V5Ge [Cmmm, No. 65], pressure: 15 GPa / DFT-PBEsol / density of electronic states g(E) within roughly 0.2 eV on either side of the Fermi level 0.862 states/eV per atom